Within DFT-r2SCAN, LiICl2 (P63/mmc) is found to have a lowest Γ-point phonon frequency excluding acoustic modes (imaginary reported as negative) of -31.22 1/cm.
Within MACE-MPA-0 (machine-learned potential), Ag1 Lu2 Sc3 Se8 (R3m) is found to have a lowest Γ-point phonon frequency excluding acoustic modes (imaginary reported as negative) of 46.67 1/cm.
Cd1 Ge1 N2 (I-4m2) was studied in DFT-HSE06, where its lowest Γ-point phonon frequency excluding acoustic modes (imaginary reported as negative) equals 66.26 1/cm.
CsAgMgTe2 (I-4m2) was studied in DFT-r2SCAN, where its lowest Γ-point phonon frequency excluding acoustic modes (imaginary reported as negative) equals 42.57 1/cm, its mean clamped-ion dielectric constant equals 5.383, its polarization-averaged long-wavelength refractive index equals 2.320 and its signed birefringence (nε − nω) equals -0.163.
Within PET-OMAD-S (machine-learned potential), As3 Hf1 Y2 (P-3m1) is found to have a lowest Γ-point phonon frequency excluding acoustic modes (imaginary reported as negative) of 93.20 1/cm.
Ti4PAsBiSb (P2/m) was studied in DFT-PBEsol, where its lowest Γ-point phonon frequency excluding acoustic modes (imaginary reported as negative) equals 60.67 1/cm.
Ge1 S2 (Fdd2) was studied in DFT-r2SCAN, where its lowest Γ-point phonon frequency excluding acoustic modes (imaginary reported as negative) equals 35.37 1/cm, its mean clamped-ion dielectric constant equals 4.297 and its polarization-averaged long-wavelength refractive index equals 2.073. As measured, it has a refractive index of 2.25 (orthorhombic, single crystal, least principal value, yellow light).
Within DFT-PBEsol, As2 In5 N2 P1 (R3m) (biaxially strained by +2.4% in the (0001) plane, cell otherwise fixed) is found to have a lowest Γ-point phonon frequency excluding acoustic modes (imaginary reported as negative) of 33.32 1/cm.
Within WC, Ga1 O4 Sb1 (F-43m) is found to have a lowest Γ-point phonon frequency excluding acoustic modes (imaginary reported as negative) of -166.2 1/cm.
Pt1 S6 Sn1 Ti1 (R3) was studied in HSE06+D3(BJ), where its lowest Γ-point phonon frequency excluding acoustic modes (imaginary reported as negative) equals -44.15 1/cm.
Within DFT-r2SCAN, As1 B2 P1 (P-4m2) (at a pressure of 8 GPa) is found to have a lowest Γ-point phonon frequency excluding acoustic modes (imaginary reported as negative) of 260.2 1/cm, a mean clamped-ion dielectric constant of 9.010 and a polarization-averaged long-wavelength refractive index of 3.002.
Within DFT-PBEsol, Ag4 Mg3 Ti1 (P4/mmm) is found to have a lowest Γ-point phonon frequency excluding acoustic modes (imaginary reported as negative) of 52.35 1/cm, an ab-plane electron-phonon resistivity at 300 K of 21.57 μΩ-cm, a phonon-limited resistivity along the c axis at 300 K of 16.59 μΩ-cm, an e-ph coupling constant of 0.261 and a 300 K electron mean free path of 7.584 nm.
Within HISS, N1 Ti4 (Cmmm) is found to have a lowest Γ-point phonon frequency excluding acoustic modes (imaginary reported as negative) of 111.8 1/cm.
Within DFT-r2SCAN, InGa4As5 (R3m) is found to have a lowest Γ-point phonon frequency excluding acoustic modes (imaginary reported as negative) of 39.31 1/cm, an isotropic average of the lattice thermal conductivity tensor at 300 K of 21.18 W/(m K), an in-plane (⊥ c) lattice thermal conductivity at 300 K of 24.45 W/(m K), a κL,c(300 K) of 14.62 W/(m K) and a mean phonon thermal conductivity κph at 300 K, excluding phonon-isotope scattering of 21.49 W/(m K).
Mg1 Na2 Se4 Si1 (I-42m) was studied in DFT-PBEsol, where its lowest Γ-point phonon frequency excluding acoustic modes (imaginary reported as negative) equals 84.03 1/cm.
W3Te4 (P63/m) was studied in PET-MAD-S 1.6 (machine-learned potential), where its lowest Γ-point phonon frequency excluding acoustic modes (imaginary reported as negative) equals 51.18 1/cm.
HgZn2CdTe4 (Pm) was studied in DFT-HSE06, where its lowest Γ-point phonon frequency excluding acoustic modes (imaginary reported as negative) equals 28.79 1/cm.
Within DFT-r2SCAN, Ag2 K1 P1 S4 (I-42m) (remark: doubtful) is found to have a lowest Γ-point phonon frequency excluding acoustic modes (imaginary reported as negative) of 19.69 1/cm.
Mg1 Se1 Te4 Zn4 (Imm2) (uniaxially strained by -1.2% along [001]) was studied in DFT-r2SCAN, where its lowest Γ-point phonon frequency excluding acoustic modes (imaginary reported as negative) equals 39.14 1/cm, its mean clamped-ion dielectric constant equals 6.950 and its polarization-averaged long-wavelength refractive index equals 2.636.
Cs2KCl3 (P-3m1) was studied in DFT-PBEsol, where its lowest Γ-point phonon frequency excluding acoustic modes (imaginary reported as negative) equals 41.46 1/cm, its mean clamped-ion dielectric constant equals 2.487, its polarization-averaged long-wavelength refractive index equals 1.577 and its signed birefringence (nε − nω) equals 0.005.
Within DFT-r2SCAN, Hg4 S1 Se4 Zn1 (R3m) is found to have a lowest Γ-point phonon frequency excluding acoustic modes (imaginary reported as negative) of 16.63 1/cm.
In2 Rh1 Y1 (Cmcm) was studied in DFT-r2SCAN, where its lowest Γ-point phonon frequency excluding acoustic modes (imaginary reported as negative) equals 80.64 1/cm.
Ga1 Pt1 Zr1 (P6₃/mmc) (uniaxially strained by +1.5% along [11-20]) was studied in DFT-r2SCAN, where its lowest Γ-point phonon frequency excluding acoustic modes (imaginary reported as negative) equals 47.23 1/cm.
S3 Se2 Te1 Ti3 (R3) (uniaxially strained by +3.6% along [0001]) was studied in DFT (LDA), where its lowest Γ-point phonon frequency excluding acoustic modes (imaginary reported as negative) equals 106.5 1/cm.